At the r2SCAN with HSE06 band edges level, the W_i defect in Sr3WN4 (space group No. 31) (under the most favorable growth conditions for the defect) (remark: further charges may be stable) shows a formation energy with the Fermi level at midgap of 5.57 eV.
At the r2SCAN+rVV10 level, Po2Se (space group No. 186) shows an E_exf per unit area of 25.4 meV/Å², a per-atom exfoliation energy of 132 meV atom⁻¹, a vacuum level difference between the two sides of the monolayer of 1.03 eV and a monolayer thickness between outermost atomic centers of 3.58 Å.